DFT results

We ran DFT-PBEsol on Cd substituting for Ga (site 1 of 2) in Mg2Ga (P31c) (1 in 18) and found that its energy of substitution is 0.34 eV.

We ran N12-SX on a thin film exposing the (11-20) face of KPZn (film thickness ~8 Å) and found that its electron affinity (EA) is 1.84 eV.

When Ag substituting for Cu in Ti6RhCu (Fmmm) (1 in 4) is calculated with optB88-vdW (remark: doubtful: it includes the strain energy of another functional's geometry), the energy of substitution is 0.44 eV.

When the (001) surface plane of monoclinic I3InSn (C2/m) (t_film = 11.6 Å) is calculated with DFT-HSE06, the electron affinity (EA) is 3.56 eV.

When S_O (next to 1 Mg and 2 Ni) in monoclinic Mg2Ni3O8 (C2/m) (sublattice concentration 1/16) is calculated with DFT-HSE06, the calculated widest gap in the density of states around E_F is 0.622 eV, the calculated HOMO-LUMO gap is 0.000 eV, the total spin moment per cell is 2 μ_B and the largest local magnetic moment (spin contribution) is 0.863 μ_B.

When the (11-20) surface plane of rhombohedral AlCTi2 (R3m) (t_film = 6.1 Å) is calculated with HISS, the DOS within ~0.2 eV of E_F is 0.582 states/eV per atom.

When neutral O_i in orthorhombic CuIr2Si3Sr2 (Amm2) (cell size N_atoms = 32) is calculated with DFT-r2SCAN, the DOS within ~0.4 eV of E_F is 0.356 states/eV per atom.

We ran DFT-PBEsol on neutral V_Sc (next to 10 Sc and 2 Y) in cubic Sc7Y (Fm-3m) (Y-rich environment, 32 atoms per supercell) and found that its formation energy E_f is 1.88 eV.